Computed values

WC run on ordered W₀.₂₅Mo₀.₇₅Se₂ (space group P6̄m2), biaxially strained by +1.5% in the (0001) plane finished: theoretical band gap = 0.8 eV